{"formula": "Ge4SeS3", "sg": "P-1", "case": "interstitial Pt, an ordered alloy", "xc": "DD-RSH-CAM", "distance between Pt and its nearest neighbor Ge in the +2 charge state [Å]": 2.33, "distance between Pt and its nearest neighbor S in the 0 charge state [Å]": 2.28}